Computed values

| Compound | Symmetry | Functional | Result |
|---|---|---|---|
| C$_7$H$_{14}$BrNO | P-1 | r2SCAN+rVV10 | absolute value of eQV_zz/h at the nitrogen nucleus 1.28 MHz; highest nuclear quadrupole resonance frequency of nitrogen 1.05 MHz; principal EFG component V$_{zz}$ at the Br site 6.12 ×10²¹ V/m²; EFG asymmetry (Br) 0.24; absolute value of eQV_zz/h at the bromine nucleus 45.7 MHz; highest nuclear quadrupole resonance frequency of bromine 23.1 MHz |
| Ca-Pd-In compound Ca$_2$Pd$_5$In | I4/mmm | r²SCAN | absolute value of eQV_zz/h at the indium nucleus 36.1 MHz; highest nuclear quadrupole resonance frequency of indium 6.02 MHz |
| Ba$_3$CrS$_5$ (barium chromium sulfide) | P6$_3$/mcm | r²SCAN | absolute value of eQV_zz/h at the chromium nucleus 2.33 MHz; highest nuclear quadrupole resonance frequency of chromium 1.17 MHz |
| Cu$_2$MgMn$_3$O$_8$ (copper magnesium manganese oxide) | P4$_3$32 | r2SCAN+U | absolute value of eQV_zz/h at the magnesium nucleus 6.38 MHz; highest nuclear quadrupole resonance frequency of magnesium 1.92 MHz; principal EFG component V$_{zz}$ at the Mn site -1.64 ×10²¹ V/m²; EFG asymmetry (Mn) 0.73; absolute value of eQV_zz/h at the manganese nucleus 13.1 MHz; highest nuclear quadrupole resonance frequency of manganese 3.62 MHz |
| Cr-Mn-Cu-Au compound CrMnCuAu | I-4m2 | r²SCAN | absolute value of eQV_zz/h at the manganese nucleus 12.9 MHz; highest nuclear quadrupole resonance frequency of manganese 3.87 MHz; principal EFG component V$_{zz}$ at the Cu site -1.93 ×10²¹ V/m²; EFG asymmetry (Cu) 0.00; absolute value of eQV_zz/h at the copper nucleus 10.3 MHz; highest nuclear quadrupole resonance frequency of copper 5.14 MHz |
| RbHTeOF$_4$ | C2/c | r²SCAN | absolute value of eQV_zz/h at the oxygen nucleus 8.05 MHz; highest nuclear quadrupole resonance frequency of oxygen 2.16 MHz |
| BaLa8CoSi6O26 | P1 | r2SCAN+U | absolute value of eQV_zz/h at the cobalt nucleus 64.5 MHz; highest nuclear quadrupole resonance frequency of cobalt 13.4 MHz |
| Pd-Pt-Zn compound Pd$_2$Pt$_3$Zn | Fddd | r²SCAN | absolute value of eQV_zz/h at the zinc nucleus 2.82 MHz; highest nuclear quadrupole resonance frequency of zinc 0.824 MHz |
| α′-NaV$_2$O$_5$ | - | r2SCAN+U | absolute value of eQV_zz/h at the vanadium nucleus 6.61 MHz; highest nuclear quadrupole resonance frequency of vanadium 1.37 MHz |
| HfTiAuN | Cmcm | r²SCAN | absolute value of eQV_zz/h at the titanium nucleus 5.44 MHz; highest nuclear quadrupole resonance frequency of titanium 1.17 MHz; principal EFG component V$_{zz}$ at the N site -0.82 ×10²¹ V/m²; EFG asymmetry (N) 0.89; absolute value of eQV_zz/h at the nitrogen nucleus 0.407 MHz; highest nuclear quadrupole resonance frequency of nitrogen 0.395 MHz |
| Zr-Ti-Pd compound Zr$_6$TiPd | I4/mmm | r²SCAN | absolute value of eQV_zz/h at the palladium nucleus 61.0 MHz; highest nuclear quadrupole resonance frequency of palladium 18.3 MHz |
| KLaSnSe$_4$ (potassium lanthanum tin selenide) | P2$_1$ | r2SCAN+rVV10 | absolute value of eQV_zz/h at the lanthanum nucleus 31.3 MHz; highest nuclear quadrupole resonance frequency of lanthanum 6.67 MHz; principal EFG component V$_{zz}$ at the Sn site -5.34 ×10²¹ V/m²; EFG asymmetry (Sn) 0.91 |
| CaInNbO5 | C2/c | r²SCAN | absolute value of eQV_zz/h at the indium nucleus 151 MHz; highest nuclear quadrupole resonance frequency of indium 24.6 MHz; principal EFG component V$_{zz}$ at the Nb site 6.18 ×10²¹ V/m²; EFG asymmetry (Nb) 0.93; absolute value of eQV_zz/h at the niobium nucleus 47.8 MHz; highest nuclear quadrupole resonance frequency of niobium 7.38 MHz |
| AlVTe$_2$O$_8$ | P2$_1$/c | r2SCAN+rVV10 | absolute value of eQV_zz/h at the vanadium nucleus 3.59 MHz; highest nuclear quadrupole resonance frequency of vanadium 0.729 MHz |
| Ca-Mg-Cu compound CaMg$_2$Cu$_3$ | P6$_3$/mmc | r²SCAN | absolute value of eQV_zz/h at the magnesium nucleus 4.97 MHz; highest nuclear quadrupole resonance frequency of magnesium 1.49 MHz |
| HfRu$_4$Zn$_2$Ge (hafnium ruthenium zinc germanide) | P4/mmm | r²SCAN | absolute value of eQV_zz/h at the ruthenium nucleus 23.2 MHz; highest nuclear quadrupole resonance frequency of ruthenium 6.74 MHz; principal EFG component V$_{zz}$ at the Ge site 1.84 ×10²¹ V/m²; EFG asymmetry (Ge) 0.00; absolute value of eQV_zz/h at the germanium nucleus 8.73 MHz; highest nuclear quadrupole resonance frequency of germanium 1.46 MHz |